r²SCAN molecular dynamics run on clean InP(110) surface, recoil ejection of In from the surface, In atom 0.64 Å below the topmost atom, with 3 In-P bonds to the surface, 6.812 eV recoil along the outward surface normal, 1.47 nm² cell, 0 K, single trajectory finished: In restoring force (t = 16.02 fs) = 1.87 eV/Å, In restoring force (t = 33.39 fs) = 2.37 eV/Å, In restoring force (t = 49.52 fs) = 2.24 eV/Å, In restoring force (t = 71 fs) = 0.75 eV/Å, In restoring force (t = 93.94 fs) = 0.78 eV/Å, In restoring force (t = 114.25 fs) = 0.93 eV/Å
rev-vdW-DF2 run on uncoated hexagonal La2O3 (0001), ordered monolayer of the thiol C12H26S (R-SH → RS* + H*, R = dodecyl, H* on a surface anion), coverage 3.74 molecules nm⁻², 2 per surface cell (remark: not checked against measurements; includes a rearrangement of the surface) finished: average reaction energy per adsorbate (uncoated surface and gas as reference, negative = favourable) = -2.24 eV, area-normalized reaction energy with respect to the uncoated substrate and the vapor (negative values favorable) = -8.4 eV/nm²
RPBE run on Si diffusion along the bcc W Σ5[001](210) STGB (remark: the same calculation in r2SCAN missed its lab check) finished: Arrhenius activation energy for diffusion along [1-20], including any point-defect formation term = 4.27 eV
PW6B95-D3(BJ)//ωB97X-D3(BJ) run on gas-phase formation of W(CH3O)2Br3 and HBr from W(CH3O)Br4 and CH3OH by protonolysis (remark: the same calculation in ωB97M-V missed its lab check on transition metals' reaction enthalpies; strong spin-orbit coupling is left out) finished: enthalpy change from reactants to products at 298 K = -24.5 kJ/mol
LDA run on polar orthorhombic (Pca21) Hf0.5Zr0.5O2 with Sr on 3.12% of the cation sites and W on 3.12% of the cation sites, stress-free, one quasi-random Hf15Zr15SrWO64 cell, uniform polarization reversal with oxygen crossing the cation planes, through Pbcm (remark: the same calculation in r2SCAN+rVV10 missed its lab check; real films switch at far lower fields) finished: theoretical intrinsic coercivity from the steepest slope of the polarization-reversal path, forward = 16.7 MV/cm, intrinsic Ec from the steepest slope of the path (backward) = 18.6 MV/cm
TASK on r²SCAN geometries run on P-4m2 phase of InAlP2 in which zinc substitutes for 12.5% of the aluminum atoms (1.4×10²¹ dopants per cm³), ordered alloy, periodically repeated neutral dopants, lattice constants fixed at the undoped r2SCAN values, no SOC (remark: the same calculation in HSE06 missed its lab check) finished: hole optical effective mass (undoped host, same hole concentration, jellium background) = 0.684 mₑ, unscreened plasmon energy of the undoped host at matched hole density in a homogeneous neutralizing background = 1.66 eV
r²SCAN+rVV10 run on non-crystalline SiOCN with 11 atom % H (represented by Si40O40N18C10H14), reaction Si-O + CH3OH → Si-OCH3 + H-O of one molecule with one Si-O bond, single 1.63 Å bond picked for low TS energy, attacked Si 4-fold coordinated by O, leaving O 2-fold coordinated by Si, bond angle at that O 144° (remark: the glass is a bond-switching model) finished: zero-point energy correction to the pre-reaction complex energy (relative to the free gas and the empty glass) = 0.05 eV, ΔZPE‡ relative to the separated gas molecule and glass host = -0.05 eV, ΔZPE of reaction (vs. free molecule + bare glass) = 0.06 eV
rev-vdW-DF2 run on O2 adsorbed on Ru(0001) precovered with 9.8 CO per nm², 1.02 nm² cell finished: q_ads (Bader) = -0.80 e, change in work function due to adsorption = 0.11 eV, top harmonic vibrational frequency of the adsorbed species = 634 1/cm
HSE06 ΔSCF on r²SCAN+rVV10 geometries run on aminated monoclinic HfO2(001), with 3.8 bridging NH2 and 3.8 bridging OH per nm², surface Hf atom (bonded to 5 O and N, and to Cl of the adsorbate; 1.3 Å below the adsorbate-free surface's top heavy atom; one of 2 alike) beside intact adsorbed HfCl4, coverage 0.95 per nm² (remark: its lab check passed, but had no case like this; the surface is metastable, as it has a lower form; its calibration, in a metal, may not carry over; less sure for a transition metal in a compound) finished: Hf 4f7/2 BE (vs. E_vac of the adsorbate-free surface, one-point calibration to experiment) = 20.53 eV
r²SCAN on HSE06 geometries run on ordered Hf0.5Zr0.5O2 (space group Pc, monoclinic), defect pair of N substituting for O and Sc substituting for Hf, polar orthorhombic phase, Hf and Zr in alternate (001) planes, charge +3, spin 1/2, on the O site with 2 Hf and 1 Zr at a mean 2.11 Å, about C1 symmetry, nucleus: Zr with 7 O at 2.09 to 2.31 Å, 3.06 Å from the atom with the most spin (remark: the isotropic part is numerically unsure by about 3 MHz; the isotropic part lacks core polarization; in a test radical the isotropic part was over 25% off the all-electron value) finished: ⁹¹Zr Fermi contact term A_iso = -19.1 MHz
HSE06 run on V_O near the a-SiO2/β-Ga2O3(010) interface, 0.9 Å from interface 1 on the β-Ga2O3 side, 3-fold Ga-coordinated site (remark: one site in one model; a metastable level; this method missed its lab check; includes rebonding) finished: vertical level above valence band of β-Ga2O3 (charge +1 to 0) = 4.46 eV, E(q = 0, geometry of q = +1) − E(q = 0, relaxed geometry) = 1.86 eV, vertical level above valence band of β-Ga2O3 (charge 0 to +1) = 0.82 eV, E(q = +1, geometry of q = 0) − E(q = +1, relaxed geometry) = 1.78 eV, ΔQ between the relaxed geometries of charge states +1 and 0 = 13.0 amu^½ Å
rev-vdW-DF2//r²SCAN+rVV10 run on initially bare Mo(211), after adsorbing 1.0 N per nm², 0.97 nm² cell (remark: r2SCAN+rVV10 missed its lab check on level shifts; r2SCAN+rVV10's magnetism here may be an artefact) finished: electron work function = 4.45 eV, ΔΦ relative to the unmodified surface = 0.09 eV
HSE06 run on hexagonal GaN, defect pair of Ge substituting for Ga and the N self-interstitial, lowest-energy configuration for each charge state (remark: it may have changed its form; not checked against measurements) finished: thermodynamic transition level ε(+1/0) relative to the valence band maximum under -2% biaxial strain in the (001) plane = 1.737 eV
RPBE//rev-vdW-DF2 run on elementary step RuCl2(CO)3* → RuCl(CO)3* + Cl* on RuSi(110) (CsCl structure, Ru/Si termination) precovered with 5.1 Cl nm⁻², periodic surface cell of 0.97 square nanometres (remark: the surface itself rearranges; the layer rearranges into a higher form than its reference, and a lower one may exist) finished: Ea,app (from the gas-phase reactant) = 0.64 eV, ETS(covered) − ETS(clean), both relative to the gas phase = 1.63 eV
LAK on r²SCAN geometries run on In-Ga-Zn oxide (amorphous, 1:1:4 metal atomic ratio), O atom (bonded to 1 Ga and 2 Zn; 2.70 Å from the defect) at an O vacancy holding one H (charge -1; as H on metal; the missing O was bonded to 1 In and 2 Zn; nearest metals Zn at 1.6 Å, Zn at 1.8 Å, In at 1.8 Å, In at 2.8 Å and Zn at 2.8 Å) (remark: such values missed their lab check; a learned potential made the glass; metals trap two of the electrons, and in HSE06 such forms are almost never as stable as charge +1) finished: ¹⁷O NMR quadrupolar coupling parameter C_Q = 4.61 MHz
HSE06 ΔSCF on r²SCAN+rVV10 geometries run on hydroxylated alpha-phase Al2O3 (0001) with 15.3 × 10¹⁴ bridging OH groups per cm², O atom (in C6H14AlO2; bonded to C and Al; accepting an H bond from O; one of 2 alike) of the adsorbed product of the step O-H* + Al(OiPr)3 → O-Al(OiPr)2* + iPrOH, surface coverage 0.73 nm⁻² (remark: its lab check passed, but had no case like this; the product may have lower forms) finished: O 1s BE (vs. E_vac of the adsorbate-free surface, one-point calibration to experiment) = 534.69 eV, ΔEB(O 1s) relative to the substrate line = 0.54 eV
RPBE run on BeCu (space group Pm-3m, cubic), under (110)[1-11] shear, all other stress components relaxed finished: shear stress based on instantaneous area at a shear strain γ of 1.4% = 0.55 GPa, shear stress based on instantaneous area at a shear strain γ of 3.5% = 1.38 GPa, shear stress based on instantaneous area at a shear strain γ of 7% = 2.57 GPa, shear stress based on instantaneous area at a shear strain γ of 10.5% = 3.43 GPa, shear stress based on instantaneous area at a shear strain γ of 14% = 3.81 GPa, shear stress based on instantaneous area at a shear strain γ of 17.5% = 4.32 GPa
LDA run on wz-AlN:Mg,Si with 8.33% Mg and 8.33% Si as percentages of all cation sites, -1% biaxially strained (0001) film, disorder represented by a single Al40Mg4Si4N48 SQS, concerted polarization flip through the flat-layered hexagonal structure (remark: not checked against measurements) finished: ferroelectric switching barrier = 468.1 meV per formula unit, energy of the switched state relative to the initial state, with the dopant sites unchanged = 2.0 meV per formula unit, ½ΔP on switching, c-axis component = 141.3 μC/cm²
r²SCAN on r²SCAN+rVV10 geometries run on α-cristobalite SiO2(101) surface with 4.9 single silanol groups per nm², Sn atom (in C5H15N2O3Sn; bonded to O and 2 N, and to O of the surface) of the adsorbed product of the step O-SnMe(NMe2)2* + O3 → O-Sn(NMe2)2(OOOMe)* (earlier: SnMe(NMe2)3 binds at O-H and loses NMe2 as HNMe2), surface coverage 0.61 nm⁻² (remark: the product may have lower forms) finished: ground-state QTAIM charge of Sn = 2.23 e, QTAIM charge of Sn in the presence of the core hole, including the hole's charge = 2.45 e, Bader electrons gained by the adsorbate upon core-hole creation (overestimates the charge transfer) = 0.19
r²SCAN run on 4H-CSi, defect pair of Sc substituting for Si and Ti substituting for Si, 4H host, defect of charge -1 at the Si site having 4 C atoms between 1.88 and 1.89 Å away finished: Si Bader charge (one atom, 3.4 Å from the defect center) = 2.74 e, C Bader charge (one atom, 3.5 Å from the defect center) = -2.64 e, Si Bader charge (one atom, 4.0 Å from the defect center) = 2.73 e, mean Bader charge per atom for 2 Si atoms lying 4.1 Å from the defect center = 2.74 e, Si Bader charge (one atom, 4.6 Å from the defect center) = 2.75 e
harmonic transition-state theory on r²SCAN+rVV10//rev-vdW-DF2 run on reaction Ir(cod)(Cp)* + O* → Ir(cod)* + cyclo[CH(O)CHCHCHCH]* on Ir(211), cod: 1,5-cyclooctadiene (remark: the same calculation in rev-vdW-DF2 missed its lab check on barriers; the saddle is only one stage's, and another may be higher; the barrier may be far too high, as the path may not begin at the reactant's lowest pose; DFT didn't follow the whole path) finished: log10 of the reverse rate coefficient in s⁻¹ per surface site at 300 °C, for unit coverages of the reacting species = -22.4
RPBE//r²SCAN+rVV10 run on Ge(110), with one H on each top Ge atom, etch step (*Ge)(*GeH)2Ge(OH) + HF(g) → (*GeH)2GeF(OH) + *GeH (HF breaking the Ge-Ge back bond), 1.36 nm² cell (remark: r2SCAN+rVV10 missed its lab check on barriers) finished: energy barrier from the adsorbed reactants to the transition state = 1.78 eV, energy of the transition state with respect to the infinitely separated reactants = 1.47 eV, backward activation energy Ea,b = 1.35 eV
HISS run on beta-Si3N4 (space group P63/m), Ge on Si's site next to interstitial H, net spin 0 μB at charge +1 and 1 μB at charge 0 (remark: it has rearranged away from the named sites; one charge is never the lowest (negative U); one vibration describes it poorly; from an extrapolated curve; such values missed their lab check) finished: S (q = 0, from the q = +1 geometry) = 73
LAK on r²SCAN geometries run on amorphous In-Zn mixed oxide with a molar In-to-Zn ratio of 1:2, Zn atom (bonded to 4 O; 2.85 Å from the defect) at an O vacancy holding one H (charge +1; as H on metal; the missing O was bonded to 1 In and 3 Zn; nearest metals Zn at 1.7 Å, In at 1.9 Å, Zn at 2.2 Å, Zn at 2.7 Å and In at 3.3 Å) (remark: such values missed their lab check; a learned potential made the glass) finished: electric quadrupole interaction constant C_Q(⁶⁷Zn) = -11.6 MHz
LAK on r²SCAN geometries run on amorphous Ga2O3 (a-Ga2O3), Ga atom (bonded to 4 O; 2.76 Å from the defect) at an O vacancy (charge +2; the missing O was bonded to 3 Ga; nearest metals Ga at 1.7 Å, Ga at 2.0 Å, Ga at 2.8 Å, Ga at 3.3 Å and Ga at 3.3 Å) (remark: such values missed their lab check; a learned potential made the glass; includes a lasting rearrangement of the glass) finished: ⁷¹Ga NMR quadrupolar coupling parameter C_Q = 22.6 MHz
r²SCAN run on In-Ga-Zn oxide (amorphous, 2:3:1 metal atomic ratio), In atom (neighbours O at 2.11, 2.16, 2.17, 2.17, 2.27 and 2.36 Å; nearest metal In at 3.02 Å; 4.2 Å from the defect) at an O vacancy holding one H (charge 0; as H on metal; the missing O was bonded to 1 In and 2 Ga; nearest metals Ga at 1.7 Å, In at 2.2 Å, Ga at 2.4 Å, Ga at 3.4 Å and Ga at 3.8 Å) (remark: not checked against measurements; a learned potential made the glass; this method's Ga and In couplings were 30 to 70% too small in two measured radicals; the isotropic part lacks core polarization; this form is never the stable one in HSE06) finished: ¹¹⁵In hyperfine tensor average (Axx + Ayy + Azz)/3 = 92.8 MHz, weakest principal hyperfine coupling to the indium-115 nucleus = 90.1 MHz, A_mid(¹¹⁵In) (hyperfine principal value of intermediate magnitude) = 90.3 MHz, ¹¹⁵In hyperfine interaction along the principal axis of strongest coupling = 98.0 MHz
PBE0-D3(BJ)//ωB97X-D3(BJ) run on gas-phase ligand exchange Sn(N(CH3)2)4 + Zn(C2H5)2 → Sn(N(CH3)2)3(C2H5) + Zn(N(CH3)2)(C2H5) (remark: not checked against measurements) finished: enthalpy change from reactants to products at 298 K = -23.1 kJ/mol
r²SCAN with half a core hole run on In-Ga-Zn oxide (amorphous, 3:2:1 metal atomic ratio), O atom (neighbours In at 2.06 Å (which has 5 O), In at 2.07 Å (5 O), In at 2.08 Å (6 O); 2.41 Å from the defect) at an O vacancy (charge +2; the missing O was bonded to 4 In; nearest metals In at 2.4 Å, In at 2.4 Å, In at 2.6 Å, In at 2.7 Å and Ga at 3.3 Å), broadening = 1 eV, energy calibrated to expt. ZnO peak (remark: not checked against measurements; a learned potential made the glass; includes a lasting rearrangement of the glass) finished: absolute height of the 1st of 3 peaks in the oxygen K-edge absorption spectrum = 1.08 Mb, O K-edge absorption cross section at the 2nd of 3 peaks = 0.90 Mb, peak absorption cross section σ_peak at the oxygen K edge (3rd peak out of 3) = 1.05 Mb
DD-PBE0 on HSE06 geometries run on baddeleyite (O2Zr), Ba substituting for Zr, charge -1, spin 1/2, about C1 symmetry, nucleus: Zr with 7 O at 1.99 to 2.36 Å, 2.29 Å from the atom with the most spin (remark: this charge is never the stable one; the isotropic part is numerically unsure by about 3 MHz; the isotropic part lacks core polarization) finished: ⁹¹Zr Fermi contact term A_iso = 12.1 MHz
r²SCAN run on amorphous In-Zn mixed oxide with a molar In-to-Zn ratio of 1:1, O atom (bonded to 1 In and 2 Zn at 1.97 to 2.11 Å), melt-quench model no. 7, without defects (remark: such values missed their lab check; a learned potential made the glass; the sign means little, as η is near 1) finished: ¹⁷O NMR quadrupolar coupling parameter C_Q = -3.54 MHz, EFG tensor asymmetry = 0.98
ωB97M-V//ωB97X-D3(BJ) run on gas-phase dissociative ionization e⁻ + ZrCp(NMe2) → ZrCp + NMe2⁺ (rearranged) + 2 e⁻ (remark: not checked against measurements; a ground state's spin is unsure) finished: thermodynamic threshold energy at 0 K = 9.57 eV
HSE06 on r²SCAN+rVV10 geometries run on bilayer of GaSe-type Ga2SSe (S-Ga-Ga-Se from the bottom) on GaS in AbbA BaaB stacking, atomic planes listed from the bottom, A/B/C for anions, layers strained to share one in-plane unit cell (remark: not checked against measurements) finished: calculated E_gap = 2.8 eV